Calculated properties

formula & case & theory & nearest surface Ru distance from adsorbate H [angstrom] \\
\hline
H adatom on Ru(0001) already carrying 10.1 O atoms/nm² & slab area 1.59 × 10⁻¹⁴ cm² per cell & rev-vdW-DF2 & 1.89 \\